Calculated properties

At the DFT-PBEsol level, tetragonal Bi2Mg4RbSb in P4/mmm, No. 123 (remark: without LO-TO splitting) shows a highest zone-center phonon of 263 cm-1.
At the DFT-PBEsol level, TiO2 in C2/m (remark: without LO-TO splitting) shows a highest zone-center phonon of 789 cm-1. Measurements on TiO2 (rutile, P42/mnm) find a highest zone-centre phonon of 826 cm⁻¹ (single crystal, B2g mode).
At the r2SCAN+D3(BJ) level, monoclinic Br2Se2Ti in C2/m, No. 12 (remark: without LO-TO splitting) shows a highest zone-center phonon of 347 cm-1.
At the DFT-HSE06 level, tetragonal AgSiZr2 in P4/mmm, No. 123 (remark: without LO-TO splitting) shows a highest zone-center phonon of 349 cm-1.